First-principles data

- α-cristobalite SiO2(101) with 4.9 Si-H per nm², etch step (*O)3SiH + HF(g) + NH3(g) → (*O)3SiF + H2(g) + NH3(g) (HF replacing H, with NH3 as the proton's relay), 1.63 nm² cell: r2SCAN+rVV10 highest occupied level of the slab (before the step, relative to vacuum) -8.13 eV, lowest unoccupied level of the slab (before the step, relative to vacuum) -0.74 eV, highest occupied level of the slab (after the step, with any gaseous product gone, relative to vacuum) -8.30 eV, lowest unoccupied level of the slab (after the step, with any gaseous product gone, relative to vacuum) -0.95 eV